Calculations on Na4LiSbO5 in Cm with AM05 (remark: doubtful: it includes the strain energy of another functional's geometry) yield a mixing enthalpy with respect to C2/m Li5SbO5 and C2/m Na5SbO5 of 30.88 meV atom⁻¹.